* wurtzite AlN with Lu on 8.33% of the cation sites, (0001) film at -3% biaxial strain, one quasi-random Al44Lu4N48 cell: r2SCAN+rVV10 mean atomic charge of Al from Bader analysis 2.50 e, mean atomic charge of Lu from Bader analysis 1.91 e, mean atomic charge of N from Bader analysis -2.45 e
* (Mg, Hf)-codoped w-AlN with Mg on 16.7% and Hf on 16.7% of cation sites, (0001) film, +3% biaxial strain, one Al32Mg8Hf8N48 SQS: r2SCAN+rVV10 mean atomic charge of Al from Bader analysis 2.49 e, mean atomic charge of Mg from Bader analysis 1.70 e, mean atomic charge of Hf from Bader analysis 2.35 e, mean atomic charge of N from Bader analysis -2.34 e
* wurtzite AlN with Zn on 4.17% of the cation sites and Ta on 2.08% of the cation sites, stress-free, one quasi-random Al45Zn2TaN48 cell: r2SCAN+rVV10 mean atomic charge of Al from Bader analysis 2.50 e, mean atomic charge of Zn from Bader analysis 1.09 e, mean atomic charge of Ta from Bader analysis 2.53 e, mean atomic charge of N from Bader analysis -2.44 e
* (Ca, Ta)-codoped w-AlN with Ca on 33.3% and Ta on 16.7% of cation sites, 0 GPa, Al24Ca16Ta8N48 quasirandom supercell, single configuration: r2SCAN+rVV10 mean atomic charge of Al from Bader analysis 2.48 e, mean atomic charge of Ta from Bader analysis 2.45 e, mean atomic charge of Ca from Bader analysis 1.43 e, mean atomic charge of N from Bader analysis -2.13 e
* polar orthorhombic (Pca21) Hf0.5Zr0.5O2 with Al on 6.25% of the cation sites and compensating vacancies on 1.56% of the O sites, clamped to the polar phase's (001) plane at -3% biaxial strain, in its own lowest orientation, one quasi-random Hf15Zr15Al2O63 cell: r2SCAN+rVV10 mean atomic charge of Al from Bader analysis 2.59 e, mean atomic charge of Hf from Bader analysis 2.72 e, mean atomic charge of Zr from Bader analysis 2.68 e, mean atomic charge of O from Bader analysis -1.37 e
* layered hexagonal (held flat) Al0.67Sc0.33N with In on 4.17% of the cation sites, stress-free, one quasi-random Al30Sc16In2N48 cell: r2SCAN+rVV10 mean atomic charge of Al from Bader analysis 2.51 e, mean atomic charge of Sc from Bader analysis 1.88 e, mean atomic charge of In from Bader analysis 1.60 e, mean atomic charge of N from Bader analysis -2.26 e
* AlN:Ca,Ti (16.7 and 16.7 cat%, respectively), layered hexagonal structure with the layers fixed flat, 0 GPa, Al32Ca8Ti8N48 quasirandom supercell, single configuration: r2SCAN+rVV10 mean atomic charge of Al from Bader analysis 2.50 e, mean atomic charge of Ca from Bader analysis 1.40 e, mean atomic charge of Ti from Bader analysis 2.05 e, mean atomic charge of N from Bader analysis -2.24 e
* (Al, Nb) co-doped monoclinic HfO2 (P21/c) with 6.25% Al and 6.25% Nb on the cation sites, film constrained in plane to the (001) net of the polar phase, biaxially strained by 0%, own lowest-energy orientation, alloy modeled by one Hf28Al2Nb2O64 SQS: r2SCAN+rVV10 mean atomic charge of Al from Bader analysis 2.60 e, mean atomic charge of Hf from Bader analysis 2.72 e, mean atomic charge of Nb from Bader analysis 2.88 e, mean atomic charge of O from Bader analysis -1.36 e